{"formula": "AlRu₂Y₂", "sg": "C2/c, monoclinic", "xc": "r2SCAN", "net magnetic moment [μB per atom]": 0.00}
{"formula": "ZrGa2", "sg": "P4/nmm", "case": "(110) surface", "xc": "r2SCAN", "surface energy [J/m²]": 1.21}
{"formula": "BaHg", "sg": "Pm-3m, cubic", "xc": "PBE", "volume [Å³ per atom]": 37.2}
{"formula": "GeRh₂", "sg": "Pnma, orthorhombic", "xc": "r2SCAN", "surface energy of the lowest termination of the easiest face [J/m²]": 1.64, "work function of the lowest termination of the easiest face [eV]": 4.46}
{"formula": "ClSc₃Te₄", "sg": "C2/m, monoclinic", "xc": "r2SCAN+rVV10", "volume [Å³ per atom]": 31.4}
{"formula": "CoNaS₂", "sg": "P-3m1, trigonal", "xc": "r2SCAN+rVV10", "net magnetic moment [μB per atom]": 0.00}
{"formula": "F₅S₂Y₃", "sg": "R-3m, rhombohedral", "xc": "a learned potential, on slabs that it relaxed and DFT didn't", "mean surface energy of the equilibrium shape, from slabs that a learned potential relaxed and DFT didn't [J/m²]": 0.73, "share of the equilibrium shape on its main form of face, from slabs that a learned potential relaxed and DFT didn't [%]": 71, "flatness of the equilibrium shape, from slabs that a learned potential relaxed and DFT didn't": 1, "elongation of the equilibrium shape, from slabs that a learned potential relaxed and DFT didn't": 1.57, "sphericity of the equilibrium shape, from slabs that a learned potential relaxed and DFT didn't": 0.86}
{"formula": "negatively charged NV center in cubic SiC strained by (+1%, +1%, 0%) with ¹³C and ²⁹Si abundances of 1% and 3.5%", "xc": "VASP (PBE) and PyCCE", "contact coupling a of ¹³C at C1 [MHz]": 38.2, "nuclear memories per centre": 0.432, "Ramsey time T2* [µs]": 2.78}
{"formula": "AsOYZn", "sg": "R-3m, rhombohedral", "xc": "r2SCAN", "density [g/cm³]": 5.85, "cohesive energy [eV/atom]": 4.85}
{"formula": "Ca₂PdSr", "sg": "Cmcm, orthorhombic", "case": "interstitial H (Hᵢ)", "xc": "BEEF-vdW", "binding energy of one added H atom [eV]": 0.67, "volume that one added H atom takes up [Å³]": 0.1, "change of the cell's net moment with one H atom added [μB]": 0.00}
{"formula": "C40 CrSi₂", "sg": "P6₂22, hexagonal", "xc": "r2SCAN", "formation energy [eV per atom]": -0.25, "experiment": "formation enthalpy = -23.1 kcal/mol (298 K)"}
{"formula": "AuGa₄Rh₅", "sg": "P4/mmm, tetragonal", "xc": "PBEsol", "density [g/cm³]": 11.90, "states at Fermi level [per eV per atom]": 0.32}